Simulation summary

compound; symmetry; case; measured; functional; remark; result
Ni2GaSnAl; P2/m; 1 + 1 superlattice; -; LDA; -; mean density of states in a window of roughly ±0.4 eV centred on EF 0.261 states/eV per atom
RbCN; R3m; -; -; r2SCAN; -; 50th-percentile optical transition energy 10.97 eV
HfSnTe4; P3m1; 2 + 2 superlattice; -; PBEsol; -; ΔEf -0.4 eV per atom
IrSnS; P21/c; -; -; HSE06; -; avg. distance from S to its 4 NNs 2.421 Å
W3Ge; Pm-3n; -; -; LAK; -; ΔEf 0.2 eV per atom
ordered Hf0.5Zr0.5RhPdAg; Pmmm; 1 + 1 superlattice; -; SOGGA; -; ΔEf -0.6 eV per atom
CuPtAl3; P2/c; 2 + 2 superlattice; -; LDA; doubtful: it includes the strain energy of another functional's geometry; ΔEf -0.6 eV per atom
MgMnMo2O8; P2; 1 + 1 superlattice; -; HSE06; -; net magnetic moment μ 0.4 Bohr magnetons per atom
NiAs-type IrSn; -; -; -; SOGGA; -; ΔEf -0.2 eV per atom
ordered Ta2Mo0.5W0.5Fe; P4/mmm; 2 + 2 superlattice; -; EAM (force field); -; V/N 15 Å³/atom
HfTiTe3; P21/m; -; -; r2SCAN; -; mean density of states in a window of roughly ±0.4 eV centred on EF 0.624 states/eV per atom
GdErB3C2; Pmmm; 2 + 2 superlattice; -; r2SCAN; -; ΔEf -0.7 eV per atom
NaNbO3; Pm-3m; -; optical gap 3.29 eV (cubic, powder, polymerised gel synthesis, UV-visible absorption); DD-r2SCANH; -; computed band-gap energy 3.3 eV
Ti2Pb; Cmcm; -; -; r2SCAN; -; "lattice constant a 3.646 Å; b 13.91 Å; c-axis lattice parameter 4.519 Å; mass per unit volume 8.781 g/cm³; average nearest-neighbour interatomic distance 2.894 Å; avg. distance from Pb to its 10 NNs 2.955 Å"
TaTiNb4Mo6; Cmmm; 1 + 1 superlattice; -; LDA; -; mean density of states in a window of roughly ±0.4 eV centred on EF 0.891 states/eV per atom
TiCo2P2; P-3m1; -; -; SevenNet-l3i5 (machine-learned potential); -; ΔEf -0.9 eV per atom